First-principles data

DD-r2SCANH with spin-orbit coupling gives Sillén X1 phase BaBiO$_2$Br a calculated band gap of 4.90 eV.
DFT-r2SCAN gives LiMg$_2$In$_2$ (Cmcm, no. 63) (spin polarisation off) a density of 4.40 g/cm³, a cohesive energy of 2.17 eV/atom and a states at Fermi level of 0.267 per eV per atom.
DFT-r2SCAN gives half-Heusler HfPdSn a density of 10.60 g/cm³ and a cohesive energy of 5.35 eV/atom.
an independent-particle absorption spectrum (r2SCAN+rVV10, shifted to HSE06's gap) gives AgAsOF4 (I-4) an electronic permittivity by independent particles of 2.56, a Abbe number of 46.3, a spread of the onset of absorption between polarisations of 0.52 eV and a calculated height of the onset of absorption above the band gap of 0.60 eV.
DFT-PBEsol predicts that PdIn (Pm$\bar{3}$m, no. 221) has a logarithmic mean energy of the phonons that couple of 8.4 meV, a London penetration depth without defects of 31 nm, a coherence length without defects of 1160 nm, a spread of the superconducting gap over the Fermi surface of 73 % and a product of λ and the phonons' mean square energy of 54 meV².
strained cells' levels (r2SCAN, without spin-orbit coupling) gives Cs2NaBiBr6 (I4/m) (temperature: 300, bands: hse06, carriers: holes, doping: 19) a holes' deformation potential of 0.7 eV.
an independent-particle absorption spectrum (r2SCAN+rVV10, shifted to HSE06's gap) predicts that CdSnSBr$_2$ (Cmcm, no. 63) has a birefringence at 589 nm of 0.086, a refractive index at 589 nm of 2.54 and a calculated height of the onset of absorption above the band gap of 0.24 eV.
DFT-r2SCAN predicts that half-Heusler YPdBi has a highest vibration at Γ, without the longitudinal shift of 158 cm⁻¹.
PBEsol, at 300 K with vibrations gives Dy$_3$Hg$_2$CdSn$_2$ (Cmcm, no. 63) a volume at 300 K with vibrations by PBEsol of 24.29 Å³ per atom.
HSE06+D3 predicts that Cs$_2$AgSbCl$_6$ double perovskite has a net magnetic moment of 0.00 μB/atom.
DFT-r2SCAN gives Ba$_3$CaMoO$_7$ (P2/m, no. 10) a density of 5.71 g/cm³, an energy above competing phases of -1 meV/atom and a cohesive energy of 5.73 eV/atom.
Boltzmann equation in PET-MAD, on a structure that the potential relaxed and DFT didn't predicts that RbAgLa2Te4 (Cmcm) (temperature: 300) has a mean lattice thermal conductivity at 300 K by the Boltzmann equation in a learned potential of 0.74 W/(m K), a lattice thermal conductivity in its best direction at 300 K by the Boltzmann equation in a learned potential of 1.03 W/(m K), a lattice thermal conductivity in its worst direction at 300 K by the Boltzmann equation in a learned potential of 0.59 W/(m K), a ratio of the best direction's lattice thermal conductivity to the worst's at 300 K by the Boltzmann equation in a learned potential of 1.75, a mean lattice thermal conductivity with one isotope of each element at 300 K by the Boltzmann equation in a learned potential of 0.75 W/(m K) and a mean width of the phonons, as a share of their frequency, at 300 K by the Boltzmann equation in a learned potential of 3.1 %.
a learned potential, harmonic, on a structure that the potential relaxed and DFT didn't predicts that SrCu$_3$P$_3$ (Pm$\bar{3}$n, no. 223) (element: Sr) has a lowest optical phonon at Γ (negative if imaginary) by a learned potential of -57 cm⁻¹, a highest phonon at Γ without the LO shift by a learned potential of 412 cm⁻¹, a lowest phonon among the waves that double the cell (negative if imaginary) by a learned potential of -83 cm⁻¹, a most imaginary phonon (negative, or 0 if there is none) by a learned potential of -86 cm⁻¹ and a top of the phonon spectrum by a learned potential of 412 cm⁻¹.
an optimally tuned hybrid (PBE-based) gives Cs2SrP6 (P6/m) a tuned share of exact exchange at short range of 17.2 % and a spread of the Wannier function that it's tuned on of 4.33 Å².
r2SCAN+D4 predicts that LiAuI$_4$ (P2$_1$/c, no. 14) has a density of 5.80 g/cm³ and an energy above competing phases of -10 meV/atom.
DFT-r2SCAN gives Ba2UO2Br2F4 (C2/m) a volume of 21.1 Å³/atom.